DFT results

| Compound | Space group | Functional | Remark | E_mix (ref. CaPbTi₂O₆ and CaPbHf₂O₆, both I4̄2m) [meV/atom] |
|---|---|---|---|---|
| CaPbHfTiO6 | I-4 | RPBE | doubtful: it includes the strain energy of another functional's geometry | 6.290 |